Computed values

Y2RuCo3 (R-3m)
functional: DFT-PBEsol
C13: 115.0 GPa
C33: 195.3 GPa
C44: 43.81 GPa
maximum atom-resolved spin moment: 0.765 μB
νH: 0.365
longitudinal sound velocity vl (polycrystalline): 4.850 km s⁻¹

HfNb2Al (P4/mmm)
functional: DFT-PBEsol
C13: 92.62 GPa
C33: 234.4 GPa
C44: 76.89 GPa
unscreened plasma energy averaged over polarisation directions: 4.211 eV
bare in-plane plasma frequency ωp,ab: 4.174 eV
unscreened plasma frequency along c: 4.285 eV

Be3CdZn2Te6 (P3m1)
functional: DFT-PBEsol
C13: 27.63 GPa
C33: 118.5 GPa
C44: 20.91 GPa
νH: 0.283
longitudinal sound velocity vl (polycrystalline): 3.957 km s⁻¹
polycrystalline shear wave velocity: 2.175 km s⁻¹

LaMgAuAg (R3m)
functional: DFT-PBEsol
C13: 52.60 GPa
C33: 75.72 GPa
C44: 29.56 GPa
unscreened plasma energy averaged over polarisation directions: 5.041 eV
bare in-plane plasma frequency ωp,ab: 5.601 eV
unscreened plasma frequency along c: 3.674 eV

SrMgTe2 (R-3m)
functional: DFT-PBEsol
C13: 28.70 GPa
C33: 71.84 GPa
C44: 27.21 GPa
νH: 0.267
longitudinal sound velocity vl (polycrystalline): 3.834 km s⁻¹
polycrystalline shear wave velocity: 2.161 km s⁻¹

BaCa2Ag (P4/mmm)
functional: DFT-PBEsol
C13: 12.04 GPa
C33: 29.95 GPa
C44: 11.33 GPa
unscreened plasma energy averaged over polarisation directions: 3.173 eV
bare in-plane plasma frequency ωp,ab: 3.329 eV
unscreened plasma frequency along c: 2.834 eV

In2SrF4 (I4/mmm)
functional: rVV10
C13: 17.03 GPa
C33: 33.45 GPa
C44: 18.88 GPa
νH: 0.249

BaAuCu (P-6m2)
functional: DFT-PBEsol
C13: 36.54 GPa
C33: 57.44 GPa
C44: 23.61 GPa
unscreened plasma energy averaged over polarisation directions: 4.014 eV
bare in-plane plasma frequency ωp,ab: 4.349 eV
unscreened plasma frequency along c: 3.243 eV

BaBeSbH (P3m1)
functional: DFT-PBEsol
C13: 27.61 GPa
C33: 77.42 GPa
C44: 42.41 GPa
νH: 0.191
longitudinal sound velocity vl (polycrystalline): 4.339 km s⁻¹
polycrystalline shear wave velocity: 2.682 km s⁻¹

MgZn3S3Te (P3m1)
functional: DFT-PBEsol
C13: 39.37 GPa
C33: 114.2 GPa
C44: 20.56 GPa
νH: 0.323
longitudinal sound velocity vl (polycrystalline): 4.817 km s⁻¹
polycrystalline shear wave velocity: 2.465 km s⁻¹

Co4NiAu (P4/mmm)
functional: DFT-PBEsol
C13: 175.3 GPa
C33: 267.1 GPa
C44: 113.4 GPa
maximum atom-resolved spin moment: 1.705 μB
νH: 0.315
longitudinal sound velocity vl (polycrystalline): 5.368 km s⁻¹

NbAuAl (I4mm)
functional: DFT-PBEsol
C13: 148.3 GPa
C33: 197.4 GPa
C44: 111.6 GPa
unscreened plasma energy averaged over polarisation directions: 4.069 eV
bare in-plane plasma frequency ωp,ab: 4.525 eV
unscreened plasma frequency along c: 2.955 eV

ZnSc2O (R3m)
functional: DFT-PBEsol
C13: 58.79 GPa
C33: 190.8 GPa
C44: 27.41 GPa
νH: 0.380
longitudinal sound velocity vl (polycrystalline): 5.424 km s⁻¹
polycrystalline shear wave velocity: 2.389 km s⁻¹

CsRb2I3 (P-3m1)
functional: N12
C13: 6.60 GPa
C33: 12.52 GPa
C44: 6.77 GPa
νH: 0.272
longitudinal sound velocity vl (polycrystalline): 2.041 km s⁻¹
polycrystalline shear wave velocity: 1.141 km s⁻¹

L11 PtPd
functional: DFT-PBEsol
C13: 184.8 GPa
C33: 365.6 GPa
C44: 54.36 GPa
νH: 0.373
longitudinal sound velocity vl (polycrystalline): 4.490 km s⁻¹
polycrystalline shear wave velocity: 2.023 km s⁻¹

LaCoNiAs2 (I-4m2)
functional: DFT-PBEsol
C13: 93.11 GPa
C44: 57.01 GPa
maximum atom-resolved spin moment: 0.514 μB
νH: 0.331
longitudinal sound velocity vl (polycrystalline): 4.589 km s⁻¹
polycrystalline shear wave velocity: 2.306 km s⁻¹

NbPt (P4/nmm)
functional: HSEsol
C13: 191.7 GPa
C33: 410.9 GPa
C44: 97.66 GPa
νH: 0.384
longitudinal sound velocity vl (polycrystalline): 4.715 km s⁻¹
polycrystalline shear wave velocity: 2.048 km s⁻¹

Cs2ZnO2 (I4/mmm)
functional: DFT-PBEsol
C13: 22.42 GPa
C33: 56.33 GPa
C44: 5.90 GPa
νH: 0.348
longitudinal sound velocity vl (polycrystalline): 2.835 km s⁻¹
polycrystalline shear wave velocity: 1.367 km s⁻¹

SrMg2H6 (P4/mmm)
functional: DFT-PBEsol
C13: 30.36 GPa
C33: 85.87 GPa
C44: 15.66 GPa
νH: 0.266
longitudinal sound velocity vl (polycrystalline): 5.988 km s⁻¹
polycrystalline shear wave velocity: 3.380 km s⁻¹

NaInTiF6 (P312)
functional: hybrid DFT (HSE06)
C13: 13.55 GPa
C33: 23.38 GPa
C44: 6.56 GPa
νH: 0.348
longitudinal sound velocity vl (polycrystalline): 3.189 km s⁻¹
polycrystalline shear wave velocity: 1.539 km s⁻¹

MgY2Zn (P4/mmm)
functional: hybrid DFT (HSE06)
C13: 46.34 GPa
C33: 52.92 GPa
C44: 51.03 GPa
νH: 0.303
longitudinal sound velocity vl (polycrystalline): 4.262 km s⁻¹
polycrystalline shear wave velocity: 2.266 km s⁻¹

NiCu2Al (I4/mmm)
functional: DFT-PBEsol
C13: 142.0 GPa
C33: 217.6 GPa
C44: 87.09 GPa
unscreened plasma energy averaged over polarisation directions: 7.168 eV
bare in-plane plasma frequency ωp,ab: 7.144 eV
unscreened plasma frequency along c: 7.216 eV

GeSi7C8 (P-4m2)
functional: DFT-PBEsol
C13: 135.2 GPa
C33: 378.8 GPa
C44: 234.6 GPa
νH: 0.173
HV (empirical estimate): 27.40 GPa
longitudinal sound velocity vl (polycrystalline): 11.29 km s⁻¹

Ta3MnRh4 (I4/mmm)
functional: DFT-PBEsol
C13: 200.9 GPa
C33: 406.7 GPa
C44: 134.0 GPa
maximum atom-resolved spin moment: 2.686 μB
νH: 0.315
longitudinal sound velocity vl (polycrystalline): 5.135 km s⁻¹

CdZn2In2O6 (R3m)
functional: DFT-PBEsol
C13: 92.79 GPa
C33: 204.8 GPa
C44: 30.95 GPa
νH: 0.379
longitudinal sound velocity vl (polycrystalline): 5.395 km s⁻¹
polycrystalline shear wave velocity: 2.384 km s⁻¹

YAlN2 (P3m1)
functional: DFT-PBEsol
C13: 113.9 GPa
C33: 206.1 GPa
C44: 34.99 GPa
νH: 0.360
longitudinal sound velocity vl (polycrystalline): 6.779 km s⁻¹
polycrystalline shear wave velocity: 3.166 km s⁻¹

Na2MgZnAs2 (P-4m2)
functional: DFT-PBEsol
C13: 19.92 GPa
C33: 68.10 GPa
C44: 19.62 GPa
νH: 0.249
longitudinal sound velocity vl (polycrystalline): 4.319 km s⁻¹
polycrystalline shear wave velocity: 2.498 km s⁻¹

TiZn2Si (P4/mmm)
functional: DFT-PBEsol
C13: 77.92 GPa
C33: 216.0 GPa
C44: 87.40 GPa
νH: 0.241
longitudinal sound velocity vl (polycrystalline): 6.205 km s⁻¹
polycrystalline shear wave velocity: 3.624 km s⁻¹

Fe5In (P-3m1)
functional: DFT-PBEsol
C13: 88.23 GPa
C33: 268.2 GPa
C44: 65.09 GPa
maximum atom-resolved spin moment: 2.447 μB
νH: 0.323
longitudinal sound velocity vl (polycrystalline): 5.389 km s⁻¹

PbSi5C6 (P31m)
functional: DFT-PBEsol
C13: 58.76 GPa
C33: 490.2 GPa
C44: 126.3 GPa
νH: 0.190
longitudinal sound velocity vl (polycrystalline): 8.900 km s⁻¹
polycrystalline shear wave velocity: 5.504 km s⁻¹

MoNi2 (P6/mmm)
functional: DFT-PBEsol
C13: 129.8 GPa
C33: 529.1 GPa
C44: 73.09 GPa
νH: 0.318
longitudinal sound velocity vl (polycrystalline): 6.393 km s⁻¹
polycrystalline shear wave velocity: 3.304 km s⁻¹

WNi4 (I4/mmm)
functional: DFT-PBEsol
C13: 207.1 GPa
C33: 286.4 GPa
C44: 158.5 GPa
maximum atom-resolved spin moment: 0.444 μB
νH: 0.325
longitudinal sound velocity vl (polycrystalline): 5.523 km s⁻¹